Calculated properties

At the DFT (PBE) level, the (0 1 0) surface of NaTa3N5 (sodium tantalum nitride) (space group Cmcm, #63) shows a surface energy of 0.84 J/m2.